Computed values

DFT-r2SCAN run on Al substituting for Ni at the Σ5 (210)[001] symmetric tilt grain boundary in CsCl-type NiAl, one antisite atom per 0.73 nm² (remark: not checked against measurements) finished: solute binding energy at the most stable site relative to a substitutional site in bulk NiAl, negative if bound = -1.10 eV
CCSD(T)//PBE0-D3(BJ) run on gas-phase reaction TaF4(NiPr2) → TaF4 + NiPr2 (remark: not checked against measurements) finished: BDE_298 = 369.6 kJ mol⁻¹
r²SCAN+rVV10 run on carbon-doped oxide (SiCOH) with two CH3 for every three Si (amorphous Si27C18O45H54 model), reaction Si-CH3 + H2S → Si-SH + CH4 of one molecule with one Si-CH3 bond, at one 1.84 Å bond picked for a low product, with the attacked Si bonded to 3 O and 1 C, and the leaving C to 3 H and 1 Si at angles of 110°, 111° and 111° to the bond (remark: barely checked against measurements; the glass is a bond-switching model; probably about 0.2 eV too low, to judge by coupled cluster on molecules) finished: energy of the transition state with respect to the separated reactants (free molecule and glass) = 2.48 eV, activation energy E_a from the lowest-energy pre-reaction state at the bond = 2.85 eV
ωB97M-V without VV10//ωB97X-D3(BJ) run on gaseous SiF(NMe2), name: (dimethylamido)fluorosilicon (remark: not checked against measurements) finished: static isotropic electronic polarizability α_iso = 9.63 Å3
HSE06 ΔSCF on r²SCAN geometries run on rutile SnO2 in P4_2/mnm, Al on the Sn site paired with Sb on the Sn site (Al_Sn–Sb_Sn), charge 0, atom: Al with 6 O at 1.93 to 2.02 Å, part of the defect (remark: such values missed their lab check, which had only other elements) finished: ΔE_B(Al 2p) relative to Al_Sn (q = -1) = 0.57 eV
HSE06-D3(BJ)//r²SCAN+rVV10 run on GaN(11-20) clean surface, neutral C atom on N's site, 1.14 nm² cell (remark: r2SCAN+rVV10 missed its lab check) finished: segregation energy from the fifth atomic layer to the top atomic layer (negative if favourable) = -1.00 eV, segregation energy from the fifth atomic layer to the second atomic layer (negative if favourable) = -0.26 eV, ΔE_seg from the 5th to the 3rd atomic layer (negative favours segregation) = -0.22 eV, segregation energy from the fifth atomic layer to the fourth atomic layer (negative if favourable) = 0.05 eV
r²SCAN+rVV10 run on SiO2(101) (α-cristobalite, starting termination 4.9 F/nm², then O → 2 F at 1.8 sites/nm²), 1.63 nm² cell (remark: from a provisional projection) finished: ⟨ICOHP⟩ of F–Si bonds, added F bound to 1 Si = -9.11 eV, avg. F-Si bond order from ICOBI, added F on 1 Si = 0.67
HSE06 on r²SCAN geometries run on amorphous mixed oxide of indium, gallium and zinc in the atomic proportions 5:1:3, Zn atom (bonded to 4 O; 2.37 Å from the defect) at interstitial H (charge +1; as a hydroxyl; nearest metals Zn at 2.4 Å, In at 2.5 Å, In at 2.8 Å, In at 3.0 Å and In at 3.1 Å) (remark: such values missed their lab check; a learned potential made the glass) finished: zinc-67 quadrupolar coupling C_Q = 4.0 MHz
DFT-HSE06 run on wurtzite AlN with 4.17% Ga and 4.17% Lu on the cation sublattice, stress-free, one quasi-random Al44Ga2Lu2N48 cell (remark: this method missed its lab check) finished: calculated band gap (counting any defect levels) = 5.30 eV
rev-vdW-DF2 run on CH3CH2CH2CH/Ru(0001) adsorption system finished: net QTAIM charge on the adsorbate = -0.39 e, adsorbate-induced work function change, one adsorbate per 1.02 nm² = -0.55 eV, upper end of the adsorbate's harmonic vibrational spectrum = 3006 1/cm
DFT-HSE06 run on InGaZnO4 in P2/m, N on O's site next to Zn on Ga's site, Ga and Zn ordered in rows, charge +3, spin 1/2, on the O site with 1 Ga and 3 In at a mean 2.15 Å, about C1 symmetry, nucleus: In with 6 O at 2.12 to 2.32 Å, 3.07 Å from the atom with the most spin (remark: the isotropic part lacks core polarization) finished: indium-115 isotropic HFC constant = 45.1 MHz, ¹¹⁵In dipolar hyperfine coupling T (A∥ = A_iso + 2T) = 2.27 MHz
ωB97M-V/SMD//B3LYP-D4 with 12 explicit outer waters run on [MoO2(C4H5O6)(OH)(H2O)](aq), octahedral, singlet, ligand bound by 1 alcohol OH and 1 carboxyl O, protonated at alcohol O, carboxyl O and coordinated alcohol O; ligand, in any protonation state: L-tartrate finished: intrinsic atomic orbital charge summed over the explicit outer waters = 0.22 e